When an S atom (in F2S; bonded to 2 F, and to 2 N of the surface) of reacted SF6 (split into F2S (on N) and 4 × F (on Si)) on clean β-Si₃N₄(0001) surface (adsorbate coverage of 0.67 per nm²) is calculated with HSE06 ΔSCF on r2SCAN+rVV10 geometries (remark: its lab check passed, but had no case like this; the surface is metastable, as it has a lower form; other products may be lower), the S 2p3/2 binding energy (referenced to the vacuum level of the adsorbate-free surface, calibrated to one measured line) is 175.18 eV. We ran RPBE ΔSCF on r2SCAN+rVV10 geometries on an S atom (in C2H5S; bonded to C, and to 4 Ti of the surface) of reacted EtSH (split into C2H5S (on Ti) and H (on Ti)) on adsorbate-free Ti (0001) facet (adsorbate coverage of 0.84 per nm²) (remark: its lab check passed, but had no case like this; other products may be lower) and found that its binding energy of the S 2p3/2 photoemission line (zero at the Fermi level, calibrated using one measured line) is 162.73 eV. We ran PBEsol ΔSCF on r2SCAN+rVV10 geometries on an S atom (bonded to H and C, and to Si of the surface) of intact adsorbed EtSH on adsorbate-free 4H-SiC(112̄0) surface (adsorbate coverage of 0.93 per nm²) (remark: its lab check passed, but had no case like this; at best metastable, as a reacted form is lower) and found that its S 2p3/2 binding energy (referenced to the vacuum level of the adsorbate-free surface, calibrated to one measured line) is 169.64 eV. We ran PBEsol ΔSCF on r2SCAN+rVV10 geometries on an S atom (in F2S; bonded to 2 F, and to Ge of the surface) of reacted SF4 (split into F2S (on Ge) and 2 × F (on Ge)) on pristine p(2×2)-reconstructed Ge(100) with buckled dimers (adsorbate coverage of 0.78 per nm²) (remark: its lab check passed, but had no case like this; other products may be lower; less sure, as electrons probably drifted into a level that the hole pulls down) and found that its S 2p3/2 binding energy (referenced to the vacuum level of the adsorbate-free surface, calibrated to one measured line) is 170.31 eV. When a surface S atom (bonded to H and Zn, and to Zn of the adsorbate; 0.1 Å below the adsorbate-free surface's top heavy atom; one of 2 alike) beside the adsorbed product of the step S-H* + ZnEt2 → S-ZnEt* + C2H6 on zinc-blende ZnS(110) at one H₂S per top Zn, of which 1/3 have split into SH and H (adsorbate coverage of 0.82 per nm²) is calculated with r2SCAN ΔSCF on r2SCAN+rVV10 geometries (remark: its lab check passed, but had no case like this; the surface is metastable, as it has a lower form; the product may have lower forms), the S 2p3/2 binding energy (referenced to the vacuum level of the adsorbate-free surface, calibrated to one measured line) is 167.02 eV, the S 2p3/2 chemical shift referenced to the substrate's own S 2p3/2 line is 0.65 eV, the S 2p3/2 initial-state shift vs. the substrate line is -0.14 eV and the screening component of the substrate-referenced sulfur 2p3/2 binding-energy shift is 0.79 eV. We ran r2SCAN ΔSCF on r2SCAN+rVV10 geometries on an S atom (bonded to O of the surface; accepting an H bond from O) of adsorbed atomic S on SiO₂(0001) (α-quartz, 9.7 geminal silanols/nm²) (adsorbate coverage of 0.70 per nm²) (remark: its lab check passed, but had no case like this; at best metastable, as a reacted form is lower) and found that its S 2p3/2 binding energy (referenced to the vacuum level of the adsorbate-free surface, calibrated to one measured line) is 168.04 eV. When an S atom (in F4S, which has no bond to the surface; bonded to 4 F) of reacted SF6 (split into F4S (with no bond to the surface) and 2 × F (on Si)) on (2×1)-reconstructed Si(100) surface with each dimer atom capped by one F (adsorbate coverage of 0.85 per nm²) is calculated with PBEsol ΔSCF on r2SCAN+rVV10 geometries (remark: its lab check passed, but had no case like this; other products may be lower; less sure, as electrons probably drifted into a level that the hole pulls down; a charge-transfer final state, so the main line may lie higher), the S 2p3/2 binding energy (referenced to the vacuum level of the adsorbate-free surface, calibrated to one measured line) is 175.16 eV. When an S atom (in C2H5S; bonded to C, and to 3 Ni of the surface) of reacted EtSH (split into C2H5S (on Ni) and H (on Ni)) on adsorbate-free Ni (111) facet (adsorbate coverage of 1.20 per nm²) is calculated with PBEsol ΔSCF on r2SCAN+rVV10 geometries (remark: its lab check passed, but had no case like this; other products may be lower), the binding energy of the S 2p3/2 photoemission line (zero at the Fermi level, calibrated using one measured line) is 162.43 eV. When an S atom (in F3S; bonded to 3 F, and to O of the surface) of reacted SF4 (split into F3S (on O) and F (on Al)) on pristine α-Al₂O₃(0001) (adsorbate coverage of 0.73 per nm²) is calculated with PBEsol ΔSCF on r2SCAN+rVV10 geometries (remark: its lab check passed, but had no case like this; other products may be lower; less sure, as electrons probably drifted into a level that the hole pulls down; functionals disagree widely), the S 2p3/2 binding energy (referenced to the vacuum level of the adsorbate-free surface, calibrated to one measured line) is 174.54 eV.